Calculated properties

- CaZrBi2 in R-3m, +2.4% uniaxial strain along [1-100]: HSE12s (remark: without LO-TO splitting) highest zone-center phonon 181 cm-1
- Pb3CdSSe3 in Cm: HSE density 7.688 g/cm³, mean distance to the nearest neighbour 2.896 Å, lattice constant a 14.05 Å, lattice constant b 4.225 Å, lattice constant c 7.407 Å, β of the conventional cell 99.78 °
- Cs2LiIrO6 in Fm-3m: GGA-PBEsol volume 15 Å³/atom
- BaSrMg4Ag6 in P6/mmm, +1.5% biaxial strain in the (10-10) plane: r²SCAN (remark: doubtful) energy relative to the unstrained cell 3.004 meV/atom